{"compound": "monoclinic ZrSn2PtSe8", "space_group": "C2", "system": "two-dimensional crystal, 2 layers", "method": "DFT-HSE06", "calculated band gap [eV]": 1.58}